Simulation summary

[r²SCAN] RhCo₃Pt(11-20) (space group #160), 7.8 Å thin film: ⟨dNN⟩ = 2.413 angstrom, distance between the top and bottom atomic planes of the slab = 6.798 angstrom, shortest interatomic contact = 2.284 angstrom
[HSE06] ScCuIn (space group P63/mmc), (11-20) surface, 4.5 Å film: workfunction = 4.1 eV